## orthorhombic ordered Ta0.5Nb0.5N (Imm2)
PET-OMAD-S (machine-learned potential) results
formation energy: -1.36 eV per atom

## KNaGeF6 (F-43m)
PBE results
formation energy: -2.70 eV per atom

## rhombohedral ordered Mg0.5Zn0.5SnO3 (R3)
PBE+D3(BJ) results
remark: doubtful: it includes the strain energy of another functional's geometry
formation energy: -1.89 eV per atom

## rhombohedral ScSbSeTe2 (R3m)
r²SCAN+D3(BJ) results
formation energy: -0.81 eV per atom

## AgSO3F (C2/m), sheet, 1 layer
SevenNet-l3i5+D3(BJ) (machine-learned potential) results
formation energy: -1.15 eV per atom

## orthorhombic Sb2Se3 (Pnma)
PBE+D3 results
remark: doubtful: it includes the strain energy of another functional's geometry
formation energy: -0.26 eV per atom
experiment: formation enthalpy -128.7 kJ/mol (298.15 K, weighted average of two determinations, calorimetry)

## orthorhombic ordered W0.5Mo0.5S2 (Pmmn)
PBE results
remark: doubtful: it includes the strain energy of another functional's geometry
formation energy: -0.83 eV per atom

## monoclinic LiAlSi2O6 (C2/c)
revPBE results
remark: doubtful: it includes the strain energy of another functional's geometry
formation energy: -2.63 eV per atom
experiment: formation enthalpy -730.1 kcal/mol (α spodumene, 298 K)

## monoclinic ordered PtS0.5Se1.5 (Pm), nanosheet, 1 layer
rev-vdW-DF2 results
formation energy: -0.30 eV per atom

## trigonal Ca2PbF6 (P-3m1)
RPBE results
remark: doubtful: it includes the strain energy of another functional's geometry
formation energy: -3.46 eV per atom

## hexagonal ordered Rb0.5K0.5Ba3 (P-6m2)
PET-MAD-S 1.6 (machine-learned potential) results
formation energy: 0.12 eV per atom

## orthorhombic SrRuO3 (Pnma)
PBE results
formation energy: -1.77 eV per atom